At the DD-r²SCAN level, C_{N} in disilicon dinitride oxide in Cmc21, No. 36 (minimum-energy configuration at every charge state) (remark: not checked against measurements) shows a relaxation volume for q = +1, E_F at the VBM of 2.4 Å3, a ΔV_rel (q = +1, E_F = E_C) of 12.5 Å3, a strain derivative of the defect formation energy, dE_f/dε, for biaxial tension in the (001) plane, q = +1, E_F at the VBM of 7 meV/% and a linear coefficient of E_f(ε) for uniaxial stress in the [100] direction, ε > 0 in tension, charge state +1, ε_F at the VBM of 19 meV/%.
According to scalar-relativistic CCSD(T), the Ag–Sn pair (neutral atoms, isolated) (lowest-energy state found, zero impact parameter, as a function of c.m. collision energy) (remark: not checked against measurements) has a minimum interatomic separation R_min in a collision at 1 eV of 2.030 Å, a minimum interatomic separation R_min in a collision at 3 eV of 1.918 Å, a minimum interatomic separation R_min in a collision at 10 eV of 1.722 Å, a minimum interatomic separation R_min in a collision at 30 eV of 1.495 Å, a minimum interatomic separation R_min in a collision at 100 eV of 1.229 Å and a minimum interatomic separation R_min in a collision at 300 eV of 0.974 Å.
At the r²SCAN+rVV10 on rescaled rev-vdW-DF2 geometries level, near-surface diffusion of atomic O into the Rh(100) slab (weakest-bound of 6 O adatoms per supercell (10.4 atoms/nm²), from its preferred subsurface site in the top 2.15 Å to its preferred site 2.15 to 4.3 Å below the surface, others still adsorbed) (remark: not checked against measurements; the layer reconstructs the surface, and other reconstructions may be lower) shows an overall energy barrier without zero-point correction of 2.56 eV.
According to r²SCAN-D4/SMD//B3LYP-D4, aqueous-phase silicon–nitrogen bond hydrolysis assisted by H2SO4 in silicon nitride modeled as the Si(NH2)3-NH2 cluster (associative reaction path, 1 M etchant as a preformed complex, 3 added explicit waters) (remark: this method missed its lab check) has a Gibbs free energy of the fourth transition state (Si-N bond cleavage) relative to the separated reactants at 25 °C of -82.3 kJ mol⁻¹ and a Gibbs free energy change from the separated reactants to the product complex at 25 °C of -186.8 kJ mol⁻¹.
At the HSE06 level, interstitial O in amorphous In-Ga-Zn oxide (In:Ga:Zn = 1:3:6) (at a site where it rests at charge 0 as a peroxide ion, with O bonded to Zn at 1.96 Å, Zn at 1.98 Å, and O bonded to Zn at 2.01 Å, Zn at 2.07 Å) (remark: a learned potential made the glass; not checked against measurements, and a related check on crystals missed; the RPA puts such levels lower in energy; one site in one model; includes a lasting rearrangement of the glass) shows a transition level ε(0/−2) measured down from the CBM of 1.11 eV.
According to r²SCAN+rVV10//rev-vdW-DF2, cyclo[CCCHCHCH] adsorbed on Mo(111) (remark: the same calculation in rev-vdW-DF2 missed its lab check) has a formation energy w.r.t. CH4(g) + H2(g) of 4.54 eV.
At the rev-vdW-DF2 level, an adlayer of CH3 on Ni-terminated δ-Ni2Si(100) (axes b < a < c) (1.05 nm² cell) shows a Φ(θ = 6.7 nm⁻²) of 4.36 eV, an average QTAIM (Bader) charge per adsorbate at 6.7 nm⁻² of -0.45 e, a Φ(θ = 7.6 nm⁻²) of 4.36 eV, an average QTAIM (Bader) charge per adsorbate at 7.6 nm⁻² of -0.44 e, a Φ(θ = 8.6 nm⁻²) of 4.47 eV and an average QTAIM (Bader) charge per adsorbate at 8.6 nm⁻² of -0.40 e.
According to rev-vdW-DF2, Pt(CH2CHCH) adsorbed on Si-terminated PtSi(011) (axes b < a < c) has an adsorbate net charge from Bader charge analysis of -1.56 e, an adsorbate-induced work function change, one adsorbate per 1.58 nm² of -0.37 eV and an ω_max of the adsorbate (harmonic) of 3021 cm^-1.
According to PBEsol + defect scattering theory, off-center N on Si's site in TaSi2 in P6222 (remark: not checked against measurements) has a direction-averaged residual resistivity per atomic percent in the dilute limit of 66.3 μΩ cm per at.%.
According to r²SCAN+rVV10, one He atom in amorphous Zr2Al2O7 network (at one cell's bottleneck, in a ring of 2 Al, 2 Zr and 4 O atoms, centred 1.34 Å from the nearest atom of the undisturbed glass, closest contact He to Al 1.83 Å, at the transition state) (remark: a learned potential made the glass; bonds of the glass change) has a harmonic vibrational frequency of the guest's highest mode with the glass atoms frozen of 860 cm^-1 and a harmonic vibrational frequency of the guest's 2nd highest mode with the glass atoms frozen of 620 cm^-1.
At the PBE0-D3(BJ)/SMD//B3LYP-D4 with 12 explicit outer waters level, H⁺ release by C6H6NO2⁺ in water to form its conjugate base C6H5NO2 (ligand, in any protonation state: picolinate) (remark: the method's mean absolute error on like measurements is 1.6 log units) shows an ionisation constant pKa at 25 °C of 0.0.
According to HSE06 on r²SCAN geometries, an O atom (bonded to 3 In at 2.03 to 2.11 Å) in non-crystalline In–Ga–Zn oxide with [In]:[Ga]:[Zn] = 3:1:1 (defect-free, melt-quenched sample 3) (remark: such values missed their lab check; a learned potential made the glass) has a ¹⁷O QCC (C_Q) of 5.31 MHz.
At the HSE06 on r²SCAN geometries level, an O atom (bonded to 4 In at 2.12 to 2.30 Å) (the higher in coupling of 2 such) in amorphous In-Ga-Zn oxide (In:Ga:Zn = 10:1:1) (defect-free, quenched sample 4) (remark: such values missed their lab check; a learned potential made the glass; the sign means little, as η is near 1) shows a ¹⁷O QCC (C_Q) of -2.54 MHz.
At the detailed balance with unit sticking on RPBE//rev-vdW-DF2 level, CH3CHCH2 adsorbed on Ir(211) (remark: the same calculation in rev-vdW-DF2 missed its lab check on binding energies) shows a common logarithm of the desorption rate coefficient k_des in s⁻¹ at 200 °C of 6.1, a common logarithm of the desorption rate coefficient k_des in s⁻¹ at 300 °C of 8.1 and a common logarithm of the desorption rate coefficient k_des in s⁻¹ at 400 °C of 9.4.
At the HSE06 on r²SCAN geometries level, a Ga atom (bonded to 4 O; 3.25 Å from the defect) at interstitial H (charge -1; as a hydroxyl; nearest metals Zn at 2.5 Å, Ga at 2.5 Å, Ga at 2.6 Å, Ga at 2.8 Å and Ga at 3.2 Å) in non-crystalline In–Ga–Zn oxide with [In]:[Ga]:[Zn] = 2:3:1 (remark: such values missed their lab check; a learned potential made the glass; metals trap two of the electrons, and in HSE06 such forms are almost never as stable as charge +1) shows a ⁷¹Ga QCC (C_Q) of -18.8 MHz.
At the r²SCAN+rVV10 level, one Ag atom on free-standing pristine monolayer 1T-TiS2 (where it lands) (remark: this method missed its lab check) shows an atom-to-midplane distance of the sheet of 2.99 Å.